Calculated properties

Calculations on BaMgAu2In2 (space group P-3m1) with AM05 (remark: doubtful: it includes the strain energy of another functional's geometry) yield a formation energy of -0.51 eV per atom.

Calculations on TiPdAl (space group P63/mmc) with HSE yield a formation energy of -0.77 eV per atom.

Calculations on Li3Lu2ScPt3Sn3 (space group Imm2) with r2SCAN+SOC (remark: doubtful: it includes the strain energy of another functional's geometry) yield a formation energy of -0.98 eV per atom.

Calculations on Ga4Se3S (space group Cm) with HSE06+D3(BJ) yield a formation energy of -0.71 eV per atom.